With r²SCAN, we obtain for VMn6Al5 [Immm, No. 71] a log moment slope with log volume of 1.05 and a hydrostatic bulk modulus of 90.4 GPa.

With r²SCAN+rVV10, we obtain for K2AgBi [Cmcm] a bulk modulus of 19 GPa.

With r²SCAN, we obtain for GaHfSbO6 [P42nm] an electron density of states mass of 0.37 m_e, an effective density of conduction states at 300 K of 5.6e+18 per cm³, a distance to the next conduction band of 0.47 eV, a hole mass of 1.8 m_e, a hole density of states mass of 1.8 m_e and an effective density of valence states at 300 K of 5.8e+19 per cm³.

With r²SCAN+U, we obtain for K2Co3AcF12 [R-3] a states at the Fermi level of 0.30 per eV per atom.

Calculations on SbS2 [C2/m, No. 12] with r²SCAN+rVV10 yield an electron mass within layers of 0.40 m_e, an electron density of states mass of 1.4 m_e, an effective density of conduction states at 300 K of 4e+19 per cm³, a distance to the next conduction band of 0.19 eV, a hole mass of 0.41 m_e and a hole mass within layers of 0.28 m_e.

Calculations on SrRh4B4 [P4_2/n, No. 86] with r²SCAN yield an absorption of a small sphere in water (400 to 700 nm) of 14 μm²/μm³ and an absorption of a small sphere in water (700 to 1350 nm) of 4.7 μm²/μm³.

Calculations on Y3ScZn4 [R-3m, No. 166] with r²SCAN yield a plasma frequency of 3.89 eV, a rms Fermi velocity of 3.77 ×10⁵ m/s, a resistivity times mean free path of 13.1 ×10⁻¹⁶ Ω m², a lowest plasma frequency of 3.81 eV, a highest plasma frequency of 4.03 eV and a resistivity times mean free path along best axis of 12.3 ×10⁻¹⁶ Ω m².

Calculations on Zr4CS5 [C2/m, No. 12] with r²SCAN yield an interband ε2 (3 eV) of 7.9 and an interband ε2 (5 eV) of 7.0.

With r²SCAN+rVV10 shifted to the HSE06 gap, we obtain for C8H12O2 [P2_1, No. 4] an onset of direct absorption at 1 per μm of 4.71 eV, a theoretical onset above band gap of 0.04 eV, an onset of direct absorption at 10 per μm of 5.10 eV, a direct absorption at 589 nm of 0.00 per μm and an efficiency of an ideal solar cell 0.5 μm thick by direct absorption of 0.0 %.

Calculations on SrPd2Ga2 [P4/nmm, No. 129] with r²SCAN yield a mean Bader basin volume (Sr) of 18.4 Å³, a mean Bader basin volume (Pd) of 23.4 Å³ and a mean Bader basin volume (Ga) of 17.3 Å³.

With r²SCAN, we obtain for Al2Am6SiS14 [P3, No. 143] a mean Bader charge (Al) of 2.35 e, a mean Bader charge (Am) of 1.80 e, a mean Bader charge (Si) of 2.72 e and a mean Bader charge (S) of -1.30 e.

With r²SCAN with spin–orbit coupling, we obtain for Au2InSbSe4 [P1] a valence spin splitting of 38 meV, a conduction spin splitting of 6 meV and a conduction spin splitting coefficient α of 0.33 eV Å.